First-principles data

Calculations on a C atom (in C3H8N; bonded to 3 H and N) of the adsorbed product of the step Hf(NEtMe)4 → Hf(NEtMe)3* + NEtMe* on hydroxyl-free, siloxane-reconstructed α-quartz SiO2(0001) surface (surface concentration Γ = 0.70 nm⁻²) with HSE06 ΔSCF on r²SCAN+rVV10 geometries (remark: its lab check passed, but had no case like this; the product may have lower forms) yield a core-level C 1s binding energy (from the vacuum level of the adsorbate-free surface, calibrated to one measured line) of 291.68 eV.